Calculated properties

At the r2SCAN+rVV10 with HSE06 band edges level, Pnma PbCl2(100) on Fd-3m Ge(100) shows a valence offset (film less substrate) of -2.85 eV and a conduction offset (film less substrate) of 0.741 eV.

At the r2SCAN+rVV10 level, Pm-3m BaSnO3(110) on Cmc21 BaZnF4(010) shows a work of separation of 0.962 J/m², a shortest distance across of 2.55 Å and an interface dipole of 0.637 eV.

According to r2SCAN+rVV10, orthorhombic PtGe(001) covered by tetragonal NbPd₃(001) has a work of separation of 3.36 J/m², a shortest distance across of 2.31 Å and a contact potential of 0.0134 eV.

According to r2SCAN+rVV10, P6/mmm ZrB2(11-20) on I4/mmm Dy2O2Te(101) has a shortest distance across of 2.20 Å and an interface dipole of 2.07 eV.

At the r2SCAN+rVV10 level, P4/nmm BaHCl(001) on F-43m AlAs(110) shows a work of separation of 0.300 J/m², a shortest distance across of 2.35 Å and an interface dipole of -0.894 eV.

According to r2SCAN+rVV10 with HSE06 band edges, tetragonal CuAlS₂(110) with a cubic AlP(110) overlayer, coincidence cell 2 has a valence offset (film less substrate) of 0.293 eV and a conduction offset (film less substrate) of -0.578 eV.

At the r2SCAN+rVV10 with HSE06 band edges level, B1 MgO(100) with a hexagonal BeO(101̄0) overlayer shows a valence offset (film less substrate) of -1.16 eV and a conduction offset (film less substrate) of 1.74 eV.

According to r2SCAN+rVV10, monolayer BiOCl on ZrN(100) has a unrelaxed work of separation of 0.948 J/m², a spacing of 2.77 Å, a work function of the contact of 2.16 eV and a change of vacuum level on adding the sheet of 1.77 eV.

At the r2SCAN+rVV10 level, TiAl3-type NbGa₃(001) covered by cubic VN(100) shows a work of separation of 1.91 J/m², a shortest distance across of 2.20 Å and a contact potential of -0.833 eV.

According to r2SCAN+rVV10, monoclinic LuNbO₄(010) covered by t-ZrO₂(001) has a shortest distance across of 2.20 Å.

At the r2SCAN+rVV10 with HSE06 band edges level, Pm-3m KMgF3(100) on Fm-3m LiBr(100) shows a valence offset (film less substrate) of -2.36 eV and a conduction offset (film less substrate) of 1.31 eV.

According to r2SCAN+rVV10 with HSE06 band edges, a film of hexagonal Ta₂GaC(0001) on orthorhombic InS(101) (remark: this method failed a lab check: a barrier's change between two metals on one substrate) has an electron barrier of 0.590 eV and a hole barrier of 1.30 eV.